Calculated properties

Q: What does DFT-r2SCAN give for pyrite-type MgSe₂ [Pa3̄]?
A: The rms atomic displacement of magnesium per Cartesian direction at 0 K is 0.060 Å and the rms atomic displacement of selenium per Cartesian direction at 0 K is 0.043 Å.

Task: estimate the DFT-r2SCAN result for K₂Mo₂O₇ [P1̄].
Answer: rms atomic displacement of potassium per Cartesian direction at 0 K 0.065 Å, rms atomic displacement of molybdenum per Cartesian direction at 0 K 0.039 Å and rms atomic displacement of oxygen per Cartesian direction at 0 K 0.067 Å

Q: What does r²SCAN+U give for Ni₃V₂O₈ [Cmce]?
A: The rms atomic displacement of nickel per Cartesian direction at 0 K is 0.039 Å, the rms atomic displacement of vanadium per Cartesian direction at 0 K is 0.036 Å and the rms atomic displacement of oxygen per Cartesian direction at 0 K is 0.055 Å.

Task: estimate the r²SCAN+U result for FeAu₃O₆ [C2/m].
Answer: rms atomic displacement of iron per Cartesian direction at 0 K 0.039 Å, rms atomic displacement of gold per Cartesian direction at 0 K 0.028 Å and rms atomic displacement of oxygen per Cartesian direction at 0 K 0.056 Å

Task: estimate the DFT-r2SCAN result for NbRhSi [Pnma].
Answer: rms atomic displacement of niobium per Cartesian direction at 0 K 0.033 Å, rms atomic displacement of rhodium per Cartesian direction at 0 K 0.031 Å and rms atomic displacement of silicon per Cartesian direction at 0 K 0.043 Å

Task: estimate the DFT-r2SCAN result for ScIr₃B₄ [P6₃/m].
Answer: rms atomic displacement of scandium per Cartesian direction at 0 K 0.040 Å, rms atomic displacement of iridium per Cartesian direction at 0 K 0.026 Å and rms atomic displacement of boron per Cartesian direction at 0 K 0.058 Å

Task: estimate the DFT-r2SCAN result for Cu₂ZnSiSe₃S [Cm].
Answer: rms atomic displacement of copper per Cartesian direction at 0 K 0.053 Å, rms atomic displacement of zinc per Cartesian direction at 0 K 0.049 Å, rms atomic displacement of silicon per Cartesian direction at 0 K 0.048 Å, rms atomic displacement of selenium per Cartesian direction at 0 K 0.041 Å and rms atomic displacement of sulfur per Cartesian direction at 0 K 0.050 Å

Task: estimate the DFT-r2SCAN result for clinopyroxene CaZnGe₂O₆ [C2/c].
Answer: rms atomic displacement of calcium per Cartesian direction at 0 K 0.049 Å, rms atomic displacement of zinc per Cartesian direction at 0 K 0.042 Å, rms atomic displacement of germanium per Cartesian direction at 0 K 0.035 Å and rms atomic displacement of oxygen per Cartesian direction at 0 K 0.057 Å

Task: estimate the DFT-r2SCAN result for TlSmW2O8 [C2/c].
Answer: rms atomic displacement of thallium per Cartesian direction at 0 K 0.042 Å, rms atomic displacement of samarium per Cartesian direction at 0 K 0.031 Å, rms atomic displacement of tungsten per Cartesian direction at 0 K 0.028 Å and rms atomic displacement of oxygen per Cartesian direction at 0 K 0.057 Å

Q: What does r²SCAN+U give for monoclinic V₂O₃?
A: The rms atomic displacement of vanadium per Cartesian direction at 0 K is 0.037 Å and the rms atomic displacement of oxygen per Cartesian direction at 0 K is 0.052 Å.

Task: estimate the DFT-r2SCAN result for YAu₂ [I4/mmm].
Answer: rms atomic displacement of yttrium per Cartesian direction at 0 K 0.038 Å and rms atomic displacement of gold per Cartesian direction at 0 K 0.036 Å

Task: estimate the DFT-r2SCAN result for BaGe(BO₃)₂ [R3̄].
Answer: rms atomic displacement of barium per Cartesian direction at 0 K 0.038 Å, rms atomic displacement of germanium per Cartesian direction at 0 K 0.034 Å, rms atomic displacement of boron per Cartesian direction at 0 K 0.051 Å and rms atomic displacement of oxygen per Cartesian direction at 0 K 0.056 Å

Q: What does r²SCAN+U give for MnO₂ [I4/m]?
A: The rms atomic displacement of manganese per Cartesian direction at 0 K is 0.034 Å and the rms atomic displacement of oxygen per Cartesian direction at 0 K is 0.050 Å.

Task: estimate the r²SCAN+rVV10 result for K2NaInAs2 [Ibam].
Answer: rms atomic displacement of potassium per Cartesian direction at 0 K 0.068 Å, rms atomic displacement of sodium per Cartesian direction at 0 K 0.069 Å, rms atomic displacement of indium per Cartesian direction at 0 K 0.041 Å and rms atomic displacement of arsenic per Cartesian direction at 0 K 0.047 Å

Task: estimate the DFT-r2SCAN result for BeS [P4₂/mnm].
Answer: rms atomic displacement of beryllium per Cartesian direction at 0 K 0.067 Å and rms atomic displacement of sulfur per Cartesian direction at 0 K 0.048 Å

Task: estimate the r²SCAN+rVV10 result for TlDyTe₂ [R3̄m].
Answer: rms atomic displacement of thallium per Cartesian direction at 0 K 0.045 Å, rms atomic displacement of dysprosium per Cartesian direction at 0 K 0.037 Å and rms atomic displacement of tellurium per Cartesian direction at 0 K 0.040 Å

Q: What does r²SCAN+U give for CrSnO4 [C2/m]?
A: The rms atomic displacement of chromium per Cartesian direction at 0 K is 0.035 Å, the rms atomic displacement of tin per Cartesian direction at 0 K is 0.030 Å and the rms atomic displacement of oxygen per Cartesian direction at 0 K is 0.053 Å.

Q: What does DFT-r2SCAN give for FeB-type YNi?
A: The rms atomic displacement of yttrium per Cartesian direction at 0 K is 0.042 Å and the rms atomic displacement of nickel per Cartesian direction at 0 K is 0.050 Å.

Task: estimate the DFT-r2SCAN result for BaCu₂Se₂ [Pnma].
Answer: rms atomic displacement of barium per Cartesian direction at 0 K 0.039 Å, rms atomic displacement of copper per Cartesian direction at 0 K 0.055 Å and rms atomic displacement of selenium per Cartesian direction at 0 K 0.042 Å

Q: What does r²SCAN+rVV10 give for CsLa₂CuTeS₃ [Cmcm]?
A: The rms atomic displacement of cesium per Cartesian direction at 0 K is 0.047 Å, the rms atomic displacement of lanthanum per Cartesian direction at 0 K is 0.036 Å, the rms atomic displacement of copper per Cartesian direction at 0 K is 0.059 Å, the rms atomic displacement of tellurium per Cartesian direction at 0 K is 0.042 Å and the rms atomic displacement of sulfur per Cartesian direction at 0 K is 0.053 Å.

Task: estimate the DFT-r2SCAN result for GaAl7N8 [Cm].
Answer: rms atomic displacement of gallium per Cartesian direction at 0 K 0.034 Å, rms atomic displacement of aluminum per Cartesian direction at 0 K 0.042 Å and rms atomic displacement of nitrogen per Cartesian direction at 0 K 0.048 Å

Task: estimate the r²SCAN+U result for SrWF₅ [C2/c].
Answer: rms atomic displacement of strontium per Cartesian direction at 0 K 0.041 Å, rms atomic displacement of tungsten per Cartesian direction at 0 K 0.031 Å and rms atomic displacement of fluorine per Cartesian direction at 0 K 0.076 Å

Q: What does DFT-r2SCAN give for YSnF₇ [P2₁/c]?
A: The rms atomic displacement of yttrium per Cartesian direction at 0 K is 0.035 Å, the rms atomic displacement of tin per Cartesian direction at 0 K is 0.032 Å and the rms atomic displacement of fluorine per Cartesian direction at 0 K is 0.066 Å.

Q: What does DFT-r2SCAN give for Y(SeO3)F [P21/c]?
A: The rms atomic displacement of yttrium per Cartesian direction at 0 K is 0.036 Å, the rms atomic displacement of selenium per Cartesian direction at 0 K is 0.037 Å, the rms atomic displacement of oxygen per Cartesian direction at 0 K is 0.061 Å and the rms atomic displacement of fluorine per Cartesian direction at 0 K is 0.063 Å.

Q: What does r²SCAN+U give for Co₄Nb₂O₉ [P3̄c1]?
A: The rms atomic displacement of cobalt per Cartesian direction at 0 K is 0.042 Å, the rms atomic displacement of niobium per Cartesian direction at 0 K is 0.034 Å and the rms atomic displacement of oxygen per Cartesian direction at 0 K is 0.056 Å.

Task: estimate the DFT-r2SCAN result for IrO₂ [P4₂/mnm].
Answer: rms atomic displacement of iridium per Cartesian direction at 0 K 0.023 Å and rms atomic displacement of oxygen per Cartesian direction at 0 K 0.048 Å

Q: What does DFT-r2SCAN give for CsCl-type RhIn [Pm3̄m]?
A: The rms atomic displacement of rhodium per Cartesian direction at 0 K is 0.037 Å and the rms atomic displacement of indium per Cartesian direction at 0 K is 0.034 Å.

Q: What does DFT-r2SCAN give for ScGe3 [Cmcm]?
A: The rms atomic displacement of scandium per Cartesian direction at 0 K is 0.045 Å and the rms atomic displacement of germanium per Cartesian direction at 0 K is 0.043 Å.

Q: What does DFT-r2SCAN give for LiInP₂O₇ [P2₁]?
A: The rms atomic displacement of lithium per Cartesian direction at 0 K is 0.088 Å, the rms atomic displacement of indium per Cartesian direction at 0 K is 0.034 Å, the rms atomic displacement of phosphorus per Cartesian direction at 0 K is 0.041 Å and the rms atomic displacement of oxygen per Cartesian direction at 0 K is 0.060 Å.

Q: What does r²SCAN+U give for LaCrO3 [Pnma]?
A: The rms atomic displacement of lanthanum per Cartesian direction at 0 K is 0.033 Å, the rms atomic displacement of chromium per Cartesian direction at 0 K is 0.034 Å and the rms atomic displacement of oxygen per Cartesian direction at 0 K is 0.056 Å.

Q: What does DFT-r2SCAN give for Ra2MgMoO6 [Fm-3m]?
A: The rms atomic displacement of radium per Cartesian direction at 0 K is 0.030 Å, the rms atomic displacement of magnesium per Cartesian direction at 0 K is 0.054 Å, the rms atomic displacement of molybdenum per Cartesian direction at 0 K is 0.030 Å and the rms atomic displacement of oxygen per Cartesian direction at 0 K is 0.056 Å.

Task: estimate the DFT-r2SCAN result for NaCuC2 [P4/mmm].
Answer: rms atomic displacement of sodium per Cartesian direction at 0 K 0.078 Å, rms atomic displacement of copper per Cartesian direction at 0 K 0.056 Å and rms atomic displacement of carbon per Cartesian direction at 0 K 0.067 Å